First-principles data

PBEsol predicts that one W adatom on strained Ru(0001) (εxx = εyy = +1.5%) (remark: not checked against measurements) has a minimum activation energy for surface diffusion by hopping of 0.621 eV. PBEsol predicts that a single Cu atom adsorbed on Cu(110) (remark: the same calculation in r2SCAN+rVV10 missed its lab check on barriers) has a minimum activation energy for surface diffusion by hopping of 0.325 eV, an adatom migration barrier for hopping in the second most favorable direction of 1.345 eV and an energy barrier for the exchange mechanism with a surface atom of 0.390 eV. RPBE gives In_1 on Mo(110) (remark: the same calculation in r2SCAN+rVV10 missed its lab check on barriers) a minimum activation energy for surface diffusion by hopping of 0.200 eV. r²SCAN+rVV10 predicts that a single Mo adatom on one layer of pseudomorphic Rh on Ir(111) (remark: not checked against measurements; the program warned about an electronic state; the added element's arrangement is assumed) has a minimum activation energy for surface diffusion by hopping of 0.510 eV. PBEsol gives one W ad-atom on W(110) covered by 1.0 ML of pseudomorphic Pd (remark: not checked against measurements; the added element's arrangement is assumed) a minimum activation energy for surface diffusion by hopping of 0.981 eV and an energy barrier for the exchange mechanism with a surface atom of 0.157 eV. RPBE gives Zn_1 on Ta(110) (remark: the same calculation in r2SCAN+rVV10 missed its lab check on barriers) a minimum activation energy for surface diffusion by hopping of 0.139 eV.